With DFT (PBEsol), we obtain for w-AlN with 25% of the cation sites occupied by Mg and 25% by Hf (dopants in every other c-plane only) (stress-free, Al24Mg12Hf12N48 cell, single domain) (remark: not checked against measurements) a C11 of 260 GPa, a C12 of 118 GPa, a C13 of 117 GPa, a C33 of 178 GPa and a C44 of 73 GPa.
With scalar-relativistic LDA, we obtain for a single gas-phase pair of neutral O and Pb atoms (lowest electronic state found, classical scattering by the repulsive part of the potential, by centre-of-mass energy) (remark: not checked against measurements) a transport cross-section σtr at E = 100 eV of 3.29 Å², a transport cross-section σtr at E = 300 eV of 2.00 Å², a transport cross-section σtr at E = 1000 eV of 1.03 Å² and a transport cross-section σtr at E = 3000 eV of 0.494 Å².
With HSE06//r²SCAN+rVV10, we obtain for the reaction O(surface) + 2 HF(g) → 2 F(surface) + H2O(g) on initially clean bixbyite In₂O₃(111) with 0.6 O atoms per nm² each replaced by 2 F (1.78 nm² cell) (remark: not checked against measurements) an average reaction energy from zero to this coverage of -2.05 eV.
With transition-state theory on HSE06-D3(BJ)//r²SCAN+rVV10, we obtain for the reaction [C5H7O2]* + MoCl5 → Cl* + [C5H7O2]MoCl4* at a full inhibitor layer of acetylacetone (enol) (bound by Hacac + OH* → C5H7O2* + H2O; 3.3 per nm²), less one molecule per cell, on amorphous HfO2 with 6.7 OH per nm² (1.19 nm² cell, gas at 10 Pa) (remark: not checked against measurements; its electronic state is in doubt; one patch of a glass that a learned potential made; the product can fall back, so it assumes a further step that takes 1 s; with estimated vibrations) a log10 of the net rate per site in s⁻¹ at 250 °C, for this reaction in the absence of competing ones of -11.8, a log10 of the net rate per site in s⁻¹ at 400 °C, for this reaction in the absence of competing ones of -12.3 and a log10 of the net rate per site in s⁻¹ at 550 °C, for this reaction in the absence of competing ones of -12.5.